Simulation summary

We ran r2SCAN on an O atom (bonded to 1 In, 1 Ga and 1 Zn; 3.95 Å from the defect) at an O vacancy (charge +2; the missing O was bonded to 2 In and 2 Zn; nearest metals In at 2.2 Å, In at 2.4 Å, Zn at 2.7 Å, Zn at 2.9 Å and Zn at 3.1 Å) in a-InGaZnO$_{4}$ model prepared by cooling at 270 K/ps (remark: such values missed their lab check; a learned potential made the glass) and found that its C_Q(¹⁷O) is 4.47 MHz and its quadrupolar asymmetry parameter η$_{Q}$ is 0.26.